[PBE+D3(BJ)] zinc-blende GeC (F-43m): calculated energy band gap = 1.64 eV
[HSE03] BN (Fmm2), +4.5% biaxial strain in the (010) plane: calculated energy band gap = 4.14 eV [experiment: unstrained BN (phase not stated): band gap = 5.9 eV (298 K)]
[vdW-DF] FeMnSSe (R3m), +2.4% biaxial strain in the (10-10) plane, other dimensions held: calculated energy band gap = 0.00 eV
[HSE06@PBE] W2Se3Te (P3m1), -3% uniaxial strain along [11-20]: calculated energy band gap = 1.28 eV
[LDA] Ge2 Mg1 O6 Zn1 (R3), cell parameters taken from MgZnSn2O6: calculated energy band gap = 1.88 eV
[GW (G0W0@PBE)] Al1 La1 O3 (P3m1), cell parameters taken from LaScO3: calculated energy band gap = 2.90 eV [experiment: unstrained Al1 La1 O3 (perovskite): band gap = 5.6 eV (d-state bandgap)]
[HSE06@PBE] MgSiSb2 (Pna21): calculated energy band gap = 1.24 eV
[HSEsol] Ge1 Mg1 O5 Ti1 (Amm2): calculated energy band gap = 4.38 eV